First-principles data

Sc4Ru7SiAs5 (Amm2, no. 38) / DFT-r2SCAN / shear modulus: 108 GPa / elastic modulus (E): 271 GPa
NiRhHg4 (P4/mmm, no. 123) / DFT-r2SCAN / shear modulus: 37 GPa / elastic modulus (E): 98 GPa